MoCo2B4 [Immm, no. 71] / r²SCAN / unscreened plasma energy of free electrons 3.94 eV / least unscreened plasma energy over polarisations 3.33 eV / sunlight absorbed by an opaque piece 44 % / daylight through a 10 nm film 20 % / width of hyperbolic range 0.00 eV / mean interband ε2 from 800 to 2500 nm 34